Calculated properties

With HSE06 with spin-orbit coupling where it matters, over all directions, we obtain for GaAl4As5 in R3m, #160 a me* of 0.30 m_0.
With DFT-r2SCAN, we obtain for DyNiCuSi2 in P4/nmm, #129 a bulk modulus B0 of 140 GPa.
With r²SCAN+D4, we obtain for HfNbBi2 in P4mm a magnetic moment of 0.0 μB per atom.
With r²SCAN0, we obtain for Si3As in C2/m, #12 a calculated electronic band gap of 1.6 eV.
Calculations on the (02-21) RbPbAt3 surface in R3c, #161 with r²SCAN+rVV10 yield a surface energy γ of 0.2 J/m2.
Calculations on Rb8AuIn11 in R-3c, #167 with DFT-r2SCAN yield a magnetic moment of 0.0 μB per atom.
Calculations on In3Te4 in R-3m, #166 with r²SCAN+rVV10 yield a bulk modulus B0 of 34 GPa.
With DFT-PBEsol, we obtain for Sr8Ni7H24 in Pm-3m an average volume per atom of 10 Å³/atom.
With Boltzmann equation in the hybrid HSE06, we obtain for Al3VO7 in R3m, #160 (temperature: 300) a direction-averaged lattice thermal conductivity κ_lat at 300 K from the HSE06 phonon BTE of 9.55 W/m-K, a κL along the lowest-κ direction at 300 K (HSE06, BTE) of 9.51 W/m-K, a ratio of maximum to minimum directional lattice thermal conductivity at 300 K from the Boltzmann transport equation with HSE06 of 1.01, an average phonon linewidth as a percentage of frequency at 300 K from a BTE calculation at the HSE06 level of 2.02 % and a proportion of lattice thermal conductivity due to interband phonon tunnelling at 300 K (Boltzmann transport, HSE06) of 5.74 %.
Calculations on La2FeRhO6 in P21/c, #14 with DFT-r2SCAN yield an E_form of -2.6 eV atom⁻¹.
With DFT-r2SCAN, we obtain for SrGa2P2 in P63/mmc, #194 an average volume per atom of 22 Å³/atom.
Calculations on BeIrSbS2 in Pca21, #29 with r²SCAN+rVV10 yield an E_form of -0.8 eV atom⁻¹.
Calculations on La4Ni2HfTiO12 in P-1, #2 with r²SCAN+U yield a shear modulus of 80 GPa and a Young's modulus E of 206 GPa.
With r²SCAN, quasi-harmonic to first order, we obtain for NdNbO4 in C2/c a mean linear thermal expansion coefficient at 300 K from r2SCAN of 17.2 ×10⁻⁶ K⁻¹, a thermodynamic Gruneisen parameter γth at T = 300 K from the r2SCAN meta-GGA of 2.18, a (∂P/∂T)_V at 300 K (r2SCAN) of 5.15 MPa/K, a linear thermal expansion coefficient along the a axis at 300 K (r2SCAN) of 50.1 ×10⁻⁶ K⁻¹, a r2SCAN lattice thermal expansion coefficient (1/b)(db/dT) at 300 K of 23.7 ×10⁻⁶ K⁻¹ and an axial thermal expansivity (1/c)(dc/dT) at 300 K from the r2SCAN meta-GGA of -28.9 ×10⁻⁶ K⁻¹. In the lab, it shows a linear thermal expansion coefficient of 10.3 10⁻⁶/K (fergusonite, dilatometry).
Calculations on CuBS2 in Pna21, #33 with DFT-HSE06 yield an E_form of -0.5 eV atom⁻¹.
Calculations on MnTe5 in Cmmm, #65 with r²SCAN+rVV10 yield a middle principal plasma frequency normalised by the highest of 0.29, a flat-surface absorptance averaged over the solar spectrum of 30 %, a visible light transmittance of a film 10 nm thick of 28 %, a Q_LSP (−ε′/ε″) at 633 nm of 0.97, an optical reflectivity at a wavelength of 633 nm of 74 % and a polarization-dependent reflectance difference (633 nm) of 13 points.
With DFT-HSE06, we obtain for Ba8Hf3Zr5O24 in R-3m, #166 a calculated electronic band gap of 4.8 eV.
Calculations on In2O3 in Pbcn with DFT-r2SCAN yield a D_calc of 7.47 g/cc, a formation energy with respect to competing phases of 39 meV/atom and an energy of cohesion of 4.48 eV atom⁻¹. Experimentally, In2O3 (Ia-3) has a density of 7.2 g/cm³. Experimentally, In2O3 (cubic, Ia-3) has a cohesive energy of 2152 kJ/mol (atomization energy at 0 K).
With DFT-r2SCAN, we obtain for the (10-11) Ti3W4C7 surface in R-3m, #166 a surface energy γ of 3.3 J/m2.
Calculations on Na2NiO2 in Immm, #71 with r²SCAN+U yield a magnetic moment of 0.0 μB per atom.
Calculations on Na2PbNiO4 in C2/m, #12 with r²SCAN+U yield a bulk modulus B0 of 111 GPa.
Calculations on Li15MgCu8Sn8 in F-43m, #216 with r²SCAN, for the best-conducting or the mean polarisation yield a first plasmon energy Ep (best-conducting or mean polarisation) of 2.08 eV.
Calculations on V2O4F in C2/m, #12 with r²SCAN+U+rVV10 yield a magnetic moment of 0.0 μB per atom.
With DD-RSH-CAM with spin-orbit coupling, we obtain for GeSi3C4 in Pmn21, #31 a calculated electronic band gap of 3.5 eV.
Calculations on the (0001) PbSnIr2O6 surface in P63/m, #176 with DFT-r2SCAN yield a valence band maximum below the vacuum level of 3.4 eV.
With DFT-r2SCAN, we obtain for Mg2InB2 in P63/mmc an average volume per atom of 14 Å³/atom.
With DFT-r2SCAN, we obtain for Hf31C16N16 in R3m, #160 (wavelength: 633, thickness: 10) a redness (a*) of -2, a b* component in CIE L*a*b* color space of -2, a CIELAB chroma C*ab of 3, a flat-surface absorptance averaged over the solar spectrum of 45 %, a visible light transmittance of a film 10 nm thick of 59 % and a spectral bandwidth of optical hyperbolicity of 0.00 eV.
With r²SCAN+rVV10, we obtain for Mg3PbO in Pm-3m, #221 an E_form of -1.1 eV atom⁻¹.
With G0W0 from r²SCAN, we obtain for Zn3GaAl4 in R-3m, #166 an excited-electron lifetime at 2 eV from one-shot GW of 14.0 fs, an inelastic mean free path (IMFP) of 2 eV electrons from G₀W₀ of 21.1 nm, an inelastic mean free path (IMFP) of 5 eV electrons from G₀W₀ of 4.1 nm, a G0W0 quasiparticle lifetime of holes 2 eV below the Fermi level of 11.7 fs and an inelastic mean free path (IMFP) of 2 eV holes from G₀W₀ of 15.5 nm.
With DFT-PBEsol, we obtain for PtAu2Al6 in Immm an E_form of -0.6 eV atom⁻¹.
Calculations on SnGeTe2 in P63mc, #186 with r²SCAN+rVV10 yield a lattice thermal conductivity κa at 300 K from r2SCAN BTE calculations of 4.41 W/m-K, a b-axis lattice thermal conductivity at 300 K from the Boltzmann transport equation with r2SCAN of 4.41 W/m-K, a phonon thermal conductivity along the c axis at 300 K from r2SCAN Boltzmann transport calculations of 0.67 W/m-K, a thermal-conductivity-weighted median phonon mean free path at 300 K from r2SCAN BTE calculations of 34.1 nm, a mean κ_lat at 300 K with no phonon–isotope scattering (r2SCAN phonon BTE) of 3.22 W/m-K and a four-phonon scattering fraction for heat-carrying modes at 300 K from the Boltzmann transport equation with r2SCAN of 7.5 %.
With DFT-PBEsol, we obtain for MgAl2O4 spinel in Fd-3m, #227 (temperature: 300) a largest principal value of the PBEsol BTE lattice thermal conductivity tensor at 300 K of 33.25 W/m-K, an orientation-averaged κph at 300 K with all elements monoisotopic, from PBEsol Boltzmann transport of 33.63 W/m-K, a four-phonon scattering fraction for heat-carrying phonons at 300 K (BTE, PBEsol) of 2.8 %, a MFP above which phonons contribute half of κL at 300 K from the Boltzmann transport equation with PBEsol of 84.5 nm, a phonon thermal conductivity in the a direction at 300 K from the BTE with PBEsol force constants of 33.25 W/m-K and a κL along b at 300 K (BTE, PBEsol) of 33.25 W/m-K. When MgAl2O4 (Fd-3m) is measured, the thermal conductivity is 14.6 W/(m K) (spinel, 298 K).